Compound	Space group	System	Method	Remark	Result
SrYCuSe3	P21/m	(001) surface, 8.7 Å film	HSE06	-	specific surface energy 0.4 J m⁻²
Hf2Co3Al	P63/mmc	(10-10) surface, 8.7 Å film	PBEsol	-	mean nearest-neighbor separation 2.473 Å; distance between the top and bottom atomic planes of the slab 7.322 Å; separation of the closest pair of atoms 2.250 Å
Zn<sub>2</sub>HgBeS<sub>4</sub>	R3m	Zn-site Cu (site 2 of 2), 1 out of 8	LDA	doubtful: the moment doesn't fit the electron count, so bands are partly filled on this k-mesh	total spin magnetic moment of the cell 0.555 μ_B; maximum atom-resolved spin moment 0.117 μ_B
CoIrMo<sub>2</sub>	P4/mmm	Co-site Mn, 1 out of 8	r2SCAN	-	ΔE<sub>sub</sub> 0.4 eV
Rb4PtAs2	R-3m	(11-20) surface, 14.5 Å film	r2SCAN	-	DOS within ~0.2 eV of E<sub>F</sub> 0.994 states/eV per atom
ThSrNa<sub>2</sub>Te<sub>4</sub>	P2/m	Te-site Cl (next to 3 Na, 1 Sr and 2 Th), 1 out of 16	MACE-MPA-0 (machine-learned potential)	-	ΔE<sub>sub</sub> -0.7 eV
AlCu<sub>2</sub>Sc<sub>3</sub>	P4/mmm	-	HSE06	-	calculated bandgap energy 0.0 eV
Cd2SnO4	C2/m	-	PBEsol	-	calculated largest E<sub>g</sub> near the Fermi energy 0.547 eV; calculated energy separation between the highest filled and lowest empty states 0.547 eV
Ti<sub>3</sub>WC<sub>4</sub>	I4/mmm	(100) facet, 8.6 Å slab	HSE12s	-	work function Φ 3.9 eV
BaSn5Te6	C2/m	neutral Te vacancy (site 1 of 2), 36-atom cell, from the pure elements	PBEsol	doubtful	formation energy 1.9 eV
Ge<sub>2</sub>Si<sub>5</sub>C	Cm	Si-site Sn (site 4 of 5), 1 out of 30	HSE06	-	DOS within ~0.4 eV of E<sub>F</sub> 0.023 states/eV per atom
CuTlF<sub>3</sub>	I4/mcm	-	SevenNet-l3i5 (machine-learned potential)	-	shear modulus (VRH average) 14.96 GPa; polycrystalline Young's modulus (Hill) 39.37 GPa; elastic constant C<sub>11</sub> 45.51 GPa; elastic constant C<sub>12</sub> 12.55 GPa; elastic constant C<sub>13</sub> 39.90 GPa; elastic constant C<sub>33</sub> 119.7 GPa
indium bismuthide	-	slab cut parallel to the (010) plane, thickness ≈ 8 Å, indices referred to the ordered cell, Ga substituted for the outermost In	HSE06	-	work function Φ 4.2 eV
Lu4Zr3O12	P1	Sc substituting for Lu (site 4 of 4), 12.5% Sc	r²SCAN+D3(BJ)-ATM	-	calculated largest E<sub>g</sub> near the Fermi energy 4.618 eV; calculated energy separation between the highest filled and lowest empty states 4.618 eV
In<sub>4</sub>AuAg	I422	-	r2SCAN	-	bulk modulus 67 GPa
lutetium oxyselenide	P6<sub>3</sub>/mmc	(11-20) facet, 3.7 Å slab	SCAN+rVV10	-	conduction band minimum below the vacuum level 3.2 eV
VTiS<sub>3</sub>	P2<sub>1</sub>/m	(010) facet, 9.7 Å slab	HSE06	-	DOS within ~0.2 eV of E<sub>F</sub> 0.267 states/eV per atom
Ag<sub>5</sub>IrSc<sub>6</sub>	Cmmm	(010) facet, 21.4 Å slab	r2SCAN	-	specific surface energy 1.2 J m⁻²
Ti<sub>5</sub>Ge<sub>2</sub>Bi	Fmmm	Ge-site As, 1 out of 8	LDA	-	DOS within ~0.4 eV of E<sub>F</sub> 1.035 states/eV per atom
CsSrCl3	P4/mbm	(100) surface, 11.6 Å film	BLYP	-	conduction band minimum below the vacuum level 1.4 eV
Ge5SSe3Te	R3m	-	BLYP	doubtful: it includes the strain energy of another functional's geometry	formation energy per atom -0.1 eV atom⁻¹
Mo<sub>2</sub>WGe<sub>6</sub>	Immm	(010) facet, 8.2 Å slab	optB88-vdW	-	DOS within ~0.2 eV of E<sub>F</sub> 0.688 states/eV per atom
Fe<sub>10</sub>CrV<sub>3</sub>	Amm2	-	MACE-MPA-0 (machine-learned potential)	-	V/N 12 Å3/atom
Ag<sub>2</sub>SrBaTe<sub>2</sub>F<sub>2</sub>	P4mm	Te-site Se (site 2 of 2), 1 out of 8	r2SCAN	-	unit cell dimension a 4.418 Å; unit-cell edge length c 9.674 Å; average distance from the dopant site to its 4 nearest neighbors 2.825 Å; ΔV<sub>atom</sub>/V<sub>atom</sub> -1.382 %
Co<sub>4</sub>VTi<sub>3</sub>	P4/mmm	Ti-site Ta (14-fold site), 1 out of 12	PBEsol	-	DOS within ~0.4 eV of E<sub>F</sub> 1.158 states/eV per atom; spin polarization ratio near the Fermi energy 19.31 %; total spin magnetic moment of the cell 17.47 μ_B; maximum atom-resolved spin moment 1.116 μ_B
Zn<sub>3</sub>AsCl<sub>3</sub>	Pm	-	SOGGA11-X	-	calculated largest E<sub>g</sub> near the Fermi energy 3.603 eV; calculated energy separation between the highest filled and lowest empty states 3.603 eV
Ga<sub>6</sub>CoBa	P4/mmm	Ga-site Zn (next to 5 Ga), with 8.33% zinc	r2SCAN	-	DOS within ~0.4 eV of E<sub>F</sub> 0.505 states/eV per atom
kotoite-type Co<sub>3</sub>B<sub>2</sub>O<sub>6</sub>	-	Co-site Cu (site 1 of 2), 1 out of 12	SOGGA11	not the ground state; doubtful: it includes the strain energy of another functional's geometry	ΔE<sub>sub</sub> 0.6 eV
FePt2Ni	P4/mmm	Co substituting for Fe, 1 in 8	PBEsol	-	ΔE<sub>sub</sub> 0.5 eV
Al<sub>7</sub>N<sub>4</sub>P<sub>3</sub>	Cm	P-site Se (site 3 of 3), 1 out of 6	r²SCAN+D4	-	calculated largest E<sub>g</sub> near the Fermi energy 0.486 eV; calculated energy separation between the highest filled and lowest empty states 0.000 eV
CaAuBiSe3	P21/m	(001) surface, 9.5 Å film	SCAN+rVV10	-	ionization potential 5.4 eV
Cs5CuO2Te	P4/mmm	Zn substituting for Cu, 1 in 4	r2SCAN	-	unit cell dimension a 5.997 Å; unit-cell edge length c 9.599 Å; average distance from the dopant site to its 2 nearest neighbors 1.746 Å; ΔV<sub>atom</sub>/V<sub>atom</sub> 1.473 %